| Compound | Space group | System | Method | Shortest H-Nb distance [Å] | Shortest H-N distance [Å] |
|---|---|---|---|---|---|
| Nb₂N (diniobium nitride) | P-31m | H interstitial, another low site, H next to 6 Nb and 2 N, 2.17 Å from the nearest ideal Nb site | r²SCAN | 2.18 | 2.53 |